At the DFT (PBE) level, monoclinic NbMoIr₃Co₃ (#6) shows an average nearest-neighbor distance at the 12-coordinate Nb site of 2.686 angstrom.

According to DFT (PBEsol), monoclinic HfNb (#8) has an average nearest-neighbor distance at the 12-coordinate Nb site of 3.030 angstrom.